{"formula": "a-SiO2 (4.1 OH/nm²)", "case": "reaction O-H* + O-Ti(OEt)3* → (O)2Ti(OEt)2* + EtOH (later ligand exchange; following O-H* + Ti(OEt)4 → O-Ti(OEt)3* + EtOH; the grafted Ti is bonded to one O of the surface), simulation cell of area 1.45 nm²", "xc": "RPBE//r2SCAN+rVV10", "remark": "not checked against measurements; may be largely strain; one patch of a glass that a learned potential made", "ΔE_rxn (to separated products) [eV]": 0.50, "surface reaction energy before desorption of the gaseous product [eV]": 0.57, "gaseous product desorption energy [eV]": -0.08}
{"formula": "the reaction CH3OH* → CH2OH* + H* on Ir(111) precovered with 9.7 O per nm²", "case": "1.03 nm² cell", "xc": "r2SCAN+rVV10//rev-vdW-DF2", "remark": "not checked against measurements; the layer rearranges into a higher form than its reference, and a lower one may exist; the search may have missed a lower arrangement of the layer", "energy change of the surface reaction, each species adsorbed on its own [eV]": 0.62}
{"formula": "reaction Al(CH3CH(CH2)CH3)(EtCp)* → Al(CH3CH(CH2)CH3)* + (EtCp)* on Al-terminated Ni2Al3(10-11)", "xc": "RPBE//rev-vdW-DF2", "remark": "this method puts whole depositions too far uphill; an adsorbate's ring lies on the surface, and has nearly left its metal", "energy change of the surface reaction, each species adsorbed on its own [eV]": -1.03}
{"formula": "elementary step Rh(CO)2* + * → Rh(CO)* + CO* on Rh(100)", "xc": "r2SCAN+rVV10//rev-vdW-DF2", "remark": "this method puts whole depositions too far uphill", "energy change of the surface reaction, each species adsorbed on its own [eV]": 0.11}
{"formula": "reaction Ru(dmbd)(CO)3* → Ru(CH3C(CH2)C(CH2)CH2)(CO)3* + H* on Ru(10-15)", "case": "dmbd: 2,3-dimethylbutadiene", "xc": "RPBE//rev-vdW-DF2", "remark": "this method puts whole depositions too far uphill", "energy change of the surface reaction, each species adsorbed on its own [eV]": 0.19}
{"formula": "reaction HfCp2N* + H* → HfCpN* + CpH* on Hf/N-terminated HfN(100)", "xc": "optB88-vdW//rev-vdW-DF2", "remark": "this method puts whole depositions too far uphill; an adsorbate's ring lies on the surface, and has nearly left its metal", "energy change of the surface reaction, each species adsorbed on its own [eV]": 0.64}
{"formula": "CoSi2(110), Co/Si-terminated: cyclo[C(CH2CH3)(SiH3)CHCHCHCH]* → cyclo[C(CH2CH3)(SiH2)CHCHCHCH]* + H*", "xc": "rev-vdW-DF2", "remark": "not checked against measurements", "energy change of the surface reaction, each species adsorbed on its own [eV]": -0.61}
{"formula": "dissociation of adsorbed Si3H8 into adsorbed SiH3SiHSiH3 and H on CH2CHCH2-precovered Ni/Si-terminated NiSi(111) (1.7 CH2CHCH2/nm²)", "case": "A = 1.16 nm²", "xc": "RPBE//rev-vdW-DF2", "remark": "not checked against measurements", "energy change of the surface reaction, each species adsorbed on its own [eV]": -1.22}